Computed values

ZrTiSnSe6 (Cm), ultrathin sheet, 2-layer-thick film by r²SCAN+rVV10 => cleavage energy 0.30 J/m²
ScSbTe3 (P2/m), ultrathin sheet, 1 monolayer by PBE+D3(BJ) => cleavage energy 0.41 J/m²